Calculated properties

r²SCAN predicts that SnPdAuIn(112̄0) surface (No. 156) (8.4 Å thick) (remark: doubtful: it includes the strain energy of another functional's geometry) has a surface energy of 0.9 J/m2. revPBE+D3(BJ) gives a freestanding sheet of BiSbSeTe₂ (No. 160) (number of layers: 1) (remark: doubtful) an electron affinity of 4.2 eV. GGA-PBE gives cubic In₂ZnS₄ (No. 227) a hole mass (harmonic mean over directions) of 0.980 m_e. rigid-ion Morse (force field) gives GeSiO₄(010) surface (No. 65) (9.2 Å thick) a surface energy of 2.0 J/m2. r²SCAN gives ZnHgCd₃Te₅ (No. 8) a theoretical smallest direct gap of 0.939 eV. CHGNet 0.3.0+D3(BJ) (machine-learned potential) predicts that tetragonal TiSrO₃(100) surface (8.2 Å thick) has a surface energy of 1.3 J/m2. LDA gives a freestanding sheet of NbS₂ (No. 186) (number of layers: 1) a density of states within about 0.2 eV of the Fermi level of 0.586 states/eV per atom. revPBE predicts that Sc₂YN₃(010) surface (No. 71) (7.0 Å thick) has an electron affinity of 2.7 eV. GGA-PBEsol predicts that HfNbTi2O8 (P422) has a volume of 10 Å³/atom. LDA gives Sn₂Zn₂Ni₃(001) surface (No. 12) (4.7 Å thick) a work function of 3.9 eV. PW91 predicts that a substitutional Pb impurity at the Zr site in TiZrN₂ (No. 166) (25% Pb substitution) has a density of states within about 0.4 eV of the Fermi level of 0.402 states/eV per atom. GGA-PBEsol predicts that a substitutional Si impurity at the As site in Al₂AsSb (No. 216) (12.5% Si substitution) has a lattice constant a of 11.85 Å, a mean distance from the doped site to its 4 nearest neighbours of 2.459 Å and a change in volume per atom of -0.181 %. r²SCAN+rVV10 gives MoWN₂ (No. 187) a density of states within about 0.2 eV of the Fermi level of 0.504 states/eV per atom and a mean Fermi velocity of 6.524 10⁵ m/s. PET-MAD-S 1.6 (machine-learned potential) predicts that CsCl-type RhY has a formation energy of -0.9 eV/atom. As measured, it has a formation enthalpy of -152 kJ/mol (298 K, high temperature calorimetry). rVV10 gives Al substituting for Ge in Sc2Ge2Te5 (P-3m1) (1 in 8) (remark: doubtful: the moment doesn't fit the electron count, so bands are partly filled on this k-mesh) a net spin moment of the cell of 0.553 μB and a largest spin moment on one atom of 0.096 μB. PBE+D3(BJ) predicts that Se substituting for N (site 1 of 4) in In2AlN2As (Pm) (12.5% Se) has a density of states within about 0.4 eV of the Fermi level of 0.133 states/eV per atom.